## ZrPt$_{2}$S$_{2}$Se$_{4}$ in P3m1, no. 156
vdW-DF results
heat of formation: -0.77 eV per atom

## ScIn$_{3}$O$_{4}$Cl$_{2}$Br$_{2}$ in Fmm2, no. 42
rVV10 results
heat of formation: -1.87 eV per atom

## Zn$_{3}$HgS$_{3}$Se in Amm2, no. 38
HSE results
heat of formation: -0.76 eV per atom

## AgTaO3 in R-3
r²SCAN results
heat of formation: -2.21 eV per atom

## Sc$_{3}$CoAl$_{3}$Ge$_{2}$ (scandium cobalt aluminum germanide) in P$\bar{6}$2m, no. 189
TM results
heat of formation: -0.78 eV per atom

## Fe$_{2}$InB$_{2}$ (iron indium boride) in Cmmm, no. 65
r²SCAN results
heat of formation: -0.01 eV per atom

## InGa$_{5}$BSb$_{7}$ in R3m, no. 160
r2SCAN+rVV10+SOC results
heat of formation: -0.03 eV per atom

## TiMoVCrC$_{2}$ in P4mm, no. 99
LAK results
heat of formation: -0.30 eV per atom

## Ti$_{3}$TeSe$_{5}$ in P31m, no. 157
rVV10 results
heat of formation: -1.01 eV per atom

## MgLaY intermetallic in I4mm, no. 107
r2SCAN+SOC results
heat of formation: -0.07 eV per atom

## Ag$_{2}$Ge$_{4}$Sb$_{5}$As in Cm, no. 8
r2SCAN+SOC results
heat of formation: 0.10 eV per atom

## Mg$_{2}$Ru$_{2}$O$_{8}$ClF in Cm, no. 8
r²SCAN results
heat of formation: -1.48 eV per atom

## Nb$_{3}$Pd intermetallic in Pm$\bar{3}$n, no. 223
GGA-PBEsol results
heat of formation: -0.17 eV per atom

## Ba$_{4}$Sn$_{2}$SeS$_{7}$ in P1, no. 1
DFT-LDA results
remark: doubtful: it includes the strain energy of another functional's geometry
heat of formation: -1.50 eV per atom

## Li$_{2}$MgHgF$_{6}$ (lithium magnesium mercury fluoride) in R3, no. 146
GGA-PBEsol results
heat of formation: -2.63 eV per atom

## Cs2MgI4 in I4/mmm
DFT-LDA results
remark: doubtful: it includes the strain energy of another functional's geometry
heat of formation: -1.64 eV per atom